Calculated properties

The reaction NH2* + Hacac → acac* + NH3 (Hacac = acetylacetone (enol)) on amorphous Si3N4 film surface with NH2 and NH site densities of 4.3 and 4.3 nm⁻², respectively (A = 1.16 nm² per cell) was studied in ωB97M-V//r2SCAN+rVV10 (remark: r2SCAN+rVV10 missed its lab check on barriers; a higher saddle may lie on the way; its edge-sharing tetrahedra may be unusually reactive; one patch of a glass that a learned potential made; the slab has a lower form), where its activation barrier (from the adsorbed state) equals 0.86 eV and its transition-state energy (relative to the separated reactants) equals 0.10 eV.

A surface Mo atom (bonded to H, O and 10 Mo; 1.2 Å below the adsorbate-free surface's top heavy atom) beside reacted B2H6 (split into B2H5 (on Mo and O) and H (on Mo)) on Mo(110), with half a layer of O in threefold hollows (2×1) (coverage 0.89 per nm²) was studied in r2SCAN+rVV10 (remark: other products may be lower), where its bond length Mo-H equals 1.94 Å, its bond length Mo-O equals 2.17 Å, its shortest bond length Mo-Mo equals 2.57 Å and its longest bond length Mo-Mo equals 3.24 Å.

Within ωB97M-V/SMD//B3LYP-D4, the intermediate in the aqueous oxidation of the In-Sb bond of In(OH)2(H2O)-SbH2 (a cluster model of InSb) by H2O2 (3 further explicit waters, etchant at 1 mol/L, multistep oxidation; at this point: with the bond whole and a new group other than water on the metal) is found to have a In-Sb Wiberg bond order (bond to the leaving group) of 1, an intrinsic atomic orbital charge on the central In of 1.19 e and an intrinsic atomic orbital charge on the leaving Sb of 0.12 e.

the second transition state in the aqueous cleavage of the Si-O bond of SiF3-OSiH3 (a cluster model of SiO2) by water (helped by F⁻) (3 further explicit waters, etchant at 1 mol/L, associative path; at this point: Si-O forms) was studied in B3LYP-D4/C-PCM, where its Si-O distance (bond to the leaving group) equals 1.646 Å, its magnitude of the imaginary frequency equals 93 cm-1, its Si-O distance (forming bond) equals 2.963 Å and its angle between the forming bond and the bond to the leaving group equals 177 degrees.

Within PBEsol ΔSCF on r2SCAN+rVV10 geometries, a C atom (bonded to 2 H, C and S) of intact adsorbed EtSH on clean monoclinic HfO2(001) surface (surface coverage 0.95 nm⁻²) (remark: its lab check passed, but had no case like this; the surface is metastable, as it has a lower form; at best metastable, as a reacted form is lower) is found to have a core-level C 1s binding energy (from the vacuum level of the adsorbate-free surface, calibrated to one measured line) of 290.97 eV.

The N vacancy in wurtzite gallium nitride [P63mc] (direction-averaged, q = +1, n_def = 1e20 cm⁻³, carrier-phonon scattering not included) was studied in PBEsol (partly with r2SCAN force constants) + T-matrix and Boltzmann transport (remark: the same calculation in r2SCAN missed its lab check on dopants that give free carriers; the defect's scattering is probably a little low; a lower structure may have been missed; this charge state may not be the stable one), where its lattice thermal conductivity at 200 K equals 129 W/(m K), its lattice thermal conductivity at 400 K equals 71.3 W/(m K) and its lattice thermal conductivity at 600 K equals 51.9 W/(m K).

An In atom (bonded to 4 O; 2.60 Å from the defect) at interstitial H (charge -1; as a hydroxyl; nearest metals In at 2.6 Å, In at 2.8 Å, In at 2.8 Å, In at 2.9 Å and Ga at 3.0 Å) in amorphous oxide of In and Ga in the atomic ratio 3:1 was studied in HSE06 on r2SCAN geometries (remark: such values missed their lab check, which had only other elements; a learned potential made the glass; the structure isn't a minimum in HSE06; it may ionize in a larger cell; metals trap two of the electrons, and in HSE06 such forms are almost never as stable as charge +1; includes a lasting rearrangement of the glass), where its quadrupole coupling C_Q of ¹¹⁵In equals -274 MHz.

Within r2SCAN+rVV10, the reaction Hf(NMe2)4 → Hf(NMe2)3* + NMe2* (Hf(NMe2)4 = tetrakis(dimethylamido)hafnium) at a full inhibitor layer of thiophene (bound by thiophene → C4H4S*; 2.5 per nm²) on bare Ru(0001) (1.57 nm² cell) (remark: not checked against measurements) is found to have a reaction energy (from the separated reactants to the adsorbed products) of -0.39 eV.

the gas-phase EI fragmentation AsOCl2 + e⁻ → [AsCl2]⁺ + O + 2e⁻ was studied in ωB97M-V//ωB97X-D3(BJ) (remark: not checked against measurements), where its thermochemical threshold energy at 0 K equals 11.80 eV.

Cl at an interstitial site in In3AlAs4 [P-43m] (ordered compound, μi set to the pure elements) was studied in rev-vdW-DF2 with HSE06 band edges (remark: a lower state may be missing; not checked against measurements), where its formation energy with Fermi level in mid gap equals 0.43 eV and its most stable charge with Fermi level in mid gap equals 1 e.

The recoil ejection of O from the surface of α-cristobalite SiO2(101) with 4.9 single silanols per nm² (O sitting 1.50 Å below the top atom, 2-fold coordinated to substrate Si, one run after a 12.07 eV kick straight out along the normal, lateral cell area 1.63 nm², 0 K) was studied in r2SCAN molecular dynamics, where its magnetic moment within the O's atomic spheres (at 4.57 fs) equals 0.00 μB, its magnetic moment within the O's atomic spheres (at 9.87 fs) equals 0.00 μB, its magnetic moment within the O's atomic spheres (at 15.67 fs) equals 0.37 μB, its magnetic moment within the O's atomic spheres (at 26.07 fs) equals 1.24 μB, its magnetic moment within the O's atomic spheres (at 38.07 fs) equals 1.37 μB and its magnetic moment within the O's atomic spheres (at 53.07 fs) equals 1.43 μB.

A complex of a F substitutional on O and a N substitutional on O in IGZO [P2/m] (cation-ordered supercell, global-minimum configuration found per charge state) was studied in DFT-HSE06 (remark: the pair may not be bound; its two charges lie on unlike sites or axes; not checked against measurements), where its transition level above valence band (+3/+1) equals 0.53 eV, its pressure coefficient of the transition level's height above the valence band (+3/+1) equals -41 meV/GPa and its pressure coefficient of the transition level's depth below the conduction band (+3/+1) equals 64 meV/GPa.

Within transition-state theory on RPBE//r2SCAN+rVV10, the reaction C2H4(g) → C2H4* (addition to dangling bonds; one C atom bonds to each site) at two neighbouring top atoms (bare C and bare C) on otherwise H-covered 4H-SiC(000-1) (0.98 nm² cell) (remark: r2SCAN+rVV10 missed its lab check on barriers; a spin crossing wasn't calculated; its electronic state is in doubt) is found to have a log10 of the rate of crossing the barrier in s⁻¹ (from the gas at 1 Torr, per free site, 1100 °C) of 0.9, a log10 of the rate of crossing the barrier in s⁻¹ (from the gas at 1 Torr, per free site, 1350 °C) of 1.2 and a log10 of the rate of crossing the barrier in s⁻¹ (from the gas at 1 Torr, per free site, 1600 °C) of 1.5.

Within DFT (LDA), the P21/c monoclinic phase of Hf0.5Zr0.5O2 with Ti dopants occupying 25% of cation sites (zero pressure, one Hf12Zr12Ti8O64 SQS) (remark: not checked against measurements) is found to have an energy relative to the polar Pca21 phase of -65.1 meV per formula unit.

Within HSE06 on r2SCAN geometries, an O atom (bonded to 2 In and 2 Ga at 2.09 to 2.25 Å) in amorphous multicomponent oxide with In, Ga and Zn cations in a mole ratio of 2:2:1 (quenched structure 7, no defects) (remark: such values missed their lab check; a learned potential made the glass) is found to have a quadrupole coupling C_Q of ¹⁷O of 3.15 MHz.

Within rev-vdW-DF2//r2SCAN+rVV10, the reaction Ca* + 2 F* → Ca vacancy + CaF2(g) at a top Ca atom (originally bonded to 7 F) on CaF2(111) (1.52 nm² cell) (remark: not checked against measurements) is found to have a desorption energy of the etch product of 5.92 eV.

polar o-Hf0.5Zr0.5O2 co-doped on the cation sublattice with Lu (3.12%) and Ta (3.12%) (zero pressure, one Hf15Zr15LuTaO64 SQS) was studied in r2SCAN+rVV10, where its mean Bader charge of Lu equals 2.22 e, its mean Bader charge of Hf equals 2.73 e, its mean Bader charge of Zr equals 2.69 e, its mean Bader charge of Ta equals 3.04 e and its mean Bader charge of O equals -1.35 e.

Within r2SCAN + Kubo-Greenwood on PBEsol geometries, randomly distributed C interstitials in titanium [P63/mmc] (N_defects/N_sites = 6.2/100, static ions, directional average) (remark: not checked against measurements) is found to have a residual resistivity of 88.2 μΩ cm and a residual resistivity per defect concentration of 14 μΩ cm per % of sites.

the gas-phase dissociation CHF2CH2⁺ (rearranged) → CHF2⁺ + CH2 (parent molecule: 2,2-difluoroethyl radical) was studied in ωB97M-V//ωB97X-D3(BJ) (remark: not checked against measurements), where its dissociation energy at 0 K equals 5.56 eV.

Within r2SCAN+rVV10, PCl3 adsorbed on dimerized Si(100)-(2×1) surface saturated with one Cl atom per dimer atom (A = 1.18 nm² per cell) is found to have a change in the cell's dipole moment on adsorption (positive if its positive end points outward) of -0.15 e Å, a zero-point correction to the adsorption energy of 0.01 eV and a harmonic entropy of adsorption (250 °C, 1 bar) of -148 J/(mol K).

Within ωB97M-V/SMD//B3LYP-D4, the intermediate in the aqueous cleavage of the Si-O bond of Si(OH)2F-OSiH3 (a cluster model of SiO2) by HO2⁻ (keeping its O-O bond) (3 further explicit waters, etchant at 1 mol/L, associative path; at this point: adduct) is found to have a Si-O Wiberg bond order (bond to the leaving group) of 0.65, an intrinsic atomic orbital charge on the central Si of 1.90 e and an intrinsic atomic orbital charge on the leaving O of -1.03 e.

CH2CCHCH* + O* → CHCHCCH* + OH* on Rh(111) was studied in optB88-vdW//rev-vdW-DF2 (remark: not checked against measurements), where its reaction energy (each species adsorbed separately) equals 0.27 eV.

Within DFT-r2SCAN, an O substitutional on As in zinc-blende aluminum arsenide [F-43m] (charge state +1) is found to have a Bader charge of Al (mean over 3 atoms 1.9 Å from the defect's centre) of 2.08 e, a Bader charge of As (mean over 3 atoms 3.5 Å from the defect's centre) of -1.99 e, a Bader charge of Al (one atom 3.6 Å from the defect's centre) of 1.90 e, a Bader charge of As (mean over 6 atoms 3.9 Å from the defect's centre) of -1.96 e, a Bader charge of Al (mean over 2 atoms 4.3 Å from the defect's centre) of 1.99 e and a Bader charge of As (mean over 3 atoms 4.6 Å from the defect's centre) of -1.99 e.

A Fe substitutional on In in wurtzite indium nitride [P63mc] was studied in DD-RSH-CAM (remark: this method missed its lab check), where its only stable charge equals 0.00 e.